First-principles data

Crystal & Space group & Theory & Volume [Å³ per atom] \\
\hline
Ni$_{3}$CoB$_{4}$ & No. 38 & r²SCAN & 8 \\
CoZrAs & No. 62 & r²SCAN & 15 \\
Ru$_{2}$Mo$_{4}$Ba$_{3}$P$_{6}$ & No. 139 & GGA-PBE & 21 \\
PdBaTeO$_{6}$ & No. 149 & r2SCAN+rVV10 & 15 \\